Simulation summary

PET-OMat-S (machine-learned potential) predicts that In3GaBSb5 (R3m) has a G<sub>VRH</sub> of 19.25 GPa, an isotropic Young's modulus in the Voigt–Reuss–Hill (VRH) scheme of 50.25 GPa, a c<sub>11</sub> of 65.61 GPa, a c<sub>12</sub> of 31.63 GPa, a c<sub>13</sub> of 26.08 GPa and a c<sub>33</sub> of 89.33 GPa.
MN15-L predicts that MnGeN2 (R-3m) (remark: not the ground state) has a D(E) averaged from about 0.4 eV below to about 0.4 eV above E<sub>F</sub> of 0.223 states/eV per atom and a maximum local spin moment of 3.533 μB. Measurements on MnGeN2 (Pna21) find an ordered moment of 3.5 μB (for Mn, 298 K).
r2SCAN gives trigonal Sr<sub>3</sub>Ga<sub>3</sub>Ge<sub>2</sub>TaO<sub>14</sub> (#150) (+1% (0001) biaxial strain) a strain energy per atom of 1.381 meV atom⁻¹ and a half-trace of the in-plane stress tensor (compression negative) of 1.592 GPa.
PET-MAD-S 1.6 (machine-learned potential) gives PbSi2 (P3m1) a formation energy of 0.35 eV per atom.